DFT results

r2SCAN gives ScP₃O₉ (scandium metaphosphate) (Cc, no. 9) an E_f of -2.7 eV/atom.